Calculated properties

alpha-quartz silica, As–As defect pair (AsSi–AsSi) | DFT (r2SCAN) (remark: the host may rearrange around As_Si–As_Si(0)) | metastable (+/0) level relative to the valence band maximum 1.85 eV | metastable (0/-) level relative to the valence band maximum 4.46 eV
monoclinic zirconium dioxide [P2_1/c], Sr dopant on a Zr site (SrZr) | DFT (r2SCAN) (remark: the host may rearrange around Sr_Zr(0)) | metastable (+/0) level relative to the valence band maximum -0.39 eV | metastable (0/-) level relative to the valence band maximum 0.61 eV
cubic yttria, Ca–N defect pair (CaY–NO) | DFT (r2SCAN) | metastable (4+/3+) level relative to the valence band maximum -0.57 eV | metastable (+/0) level relative to the valence band maximum 1.53 eV | metastable (0/-) level relative to the valence band maximum 1.09 eV
zirconium silicate (ZrSiO4) [I4_1/amd], Al–N defect pair (AlSi–NO) | DFT (r2SCAN) (remark: Al_Si–N_O(+4) has rearranged away from the named sites) | metastable (5+/4+) level relative to the valence band maximum -0.65 eV
alpha-quartz germania [P3_121], Hf–H defect pair (Hf_{Ge}–H_{i}) | DFT (r2SCAN) (remark: the host may rearrange around Hf_Ge–H_i(-1)) | metastable (0/-) level relative to the valence band maximum 2.99 eV
wurtzite BeO [P63mc], interstitial H | DFT (r2SCAN) | metastable (+/0) level relative to the valence band maximum 5.29 eV | metastable (0/-) level relative to the valence band maximum 4.04 eV
HfZrO4 [Pc], Ga on Hf's site next to Ta on Hf's site, an ordered alloy | DFT (r2SCAN) | metastable (2-/3-) level relative to the valence band maximum 4.50 eV
IGZO (InGaZnO4) [P2/m], Al–vacancy defect pair (AlZn–VGa), an ordered alloy | hybrid DFT (HSE06) (remark: Al_Zn–v_Ga(-2) can rearrange into a lower defect; Al_Zn–v_Ga can rearrange into a lower defect) | metastable (-/2-) level relative to the valence band maximum 1.39 eV | metastable (-/2-) level's depth below the conduction band minimum 1.60 eV